Simulation summary

PBE+D3(BJ) predicts that TeSe in P3$_2$21 (under biaxial strain of +1.6% in the (0001) plane) has a strain-induced change in total energy of 1.546 meV atom⁻¹ and an average in-plane stress (σ$_{xx}$ + σ$_{yy}$)/2 (tensile > 0) of 0.580 GPa.
MACE-MPA-0 (machine-learned potential) predicts that GeSi2O6 in C2 (+2.4% uniaxial strain along [100]) has a strain-induced change in total energy of 1.716 meV atom⁻¹ and a tension-positive uniaxial stress of 1.679 GPa.
SevenNet-0 (machine-learned potential) predicts that Ca$_2$RuO$_4$ in Cmce (uniaxial [010] strain of +0.75%) has a strain-induced change in total energy of 0.169 meV atom⁻¹ and a tension-positive uniaxial stress of 0.565 GPa.
DFT (LDA) gives hexagonal La$_2$O$_3$ in P-3m1 (uniaxial [1-100] strain of -0.75%) a strain-induced change in total energy of 0.304 meV atom⁻¹ and a tension-positive uniaxial stress of -0.820 GPa.
DFT-PBEsol gives Sc2GaAlO6 in R3 (+1.5% biaxial strain in the (0001) plane) a strain-induced change in total energy of 5.791 meV atom⁻¹ and an average in-plane stress (σ$_{xx}$ + σ$_{yy}$)/2 (tensile > 0) of 6.190 GPa.
DFT-PBEsol predicts that Al$_2$NP in R3m (biaxially strained by +2.4% in the (0001) plane, cell otherwise fixed) (remark: doubtful) has a strain-induced change in total energy of 12.02 meV atom⁻¹.
SevenNet-l3i5 (machine-learned potential) gives a 2D form of ZrS$_2$ (+1.5% in-plane biaxial strain) a strain-induced change in total energy of 4.670 meV atom⁻¹ and an average in-plane stress (tensile positive) of 1.223 N/m.
PET-OMat-S (machine-learned potential) predicts that AlWMo2 in P2/m (+1.6% biaxial strain in the (100) plane, other dimensions held) has a strain-induced change in total energy of 12.06 meV atom⁻¹ and an average in-plane stress (σ$_{xx}$ + σ$_{yy}$)/2 (tensile > 0) of 7.449 GPa.
DFT-PBEsol gives orthorhombic InS in Pnnm (under biaxial strain of -0.75% in the (001) plane) a strain-induced change in total energy of 0.778 meV atom⁻¹ and an average in-plane stress (σ$_{xx}$ + σ$_{yy}$)/2 (tensile > 0) of -0.735 GPa.
GFN1-xTB (tight binding) predicts that willemite-II Si$_3$N$_4$ in I-43d (uniaxial ε_[111] = +1.5%, ε$_⊥$ = 0) has a strain-induced change in total energy of 2.804 meV atom⁻¹ and a tension-positive uniaxial stress of 5.678 GPa.
PET-MAD-S 1.6+D3(BJ) (machine-learned potential) gives Cd$_3$SeTe$_2$ in Imm2 (+1.2% shear deformation between [010] and [100]) a strain-induced change in total energy of 0.091 meV atom⁻¹ and a shearing stress of 0.080 GPa.
PET-MAD-S 1.6 (machine-learned potential) predicts that Pb6SeTe5 in P2/m (+4.5% shear strain between [100] and [001]) has a strain-induced change in total energy of 8.036 meV atom⁻¹ and a shearing stress of 1.702 GPa.